Computed values

An O atom (bonded to 1 Ga and 3 Zn; to 1 Ga and 2 Zn without the defect; 3.49 Å from the defect) at interstitial H (charge -1; as a hydroxyl; nearest metals Zn at 2.4 Å, Zn at 2.5 Å, Zn at 2.5 Å, Zn at 2.6 Å and Ga at 2.8 Å) in a-GaZnO (Ga:Zn = 1:5) was studied in r²SCAN (remark: such values missed their lab check; a learned potential made the glass; metals trap two of the electrons, and in HSE06 such forms are almost never as stable as charge +1; includes a lasting rearrangement of the glass), where its C_Q(¹⁷O) equals -1.92 MHz and its η_Q equals 0.42.